Computed values

Task: estimate the r2SCAN+rVV10 result for the band of the O-H stretch of OH bonded to Si (2 modes per cell) at the reacting site before the step O-H* + SiMe3(OMe) → O-SiMe2(OMe)* + CH4 on a-SiO₂ with 4.1 surface OH sites per nm² (1.5 nm² cell) (remark: such values missed their lab check in r2SCAN+rVV10; one small patch, and a learned potential made the glass).
Answer: harmonic wave number of the lowest-energy mode in the band 3844 cm^-1 and max. harmonic freq. in the band 3850 cm^-1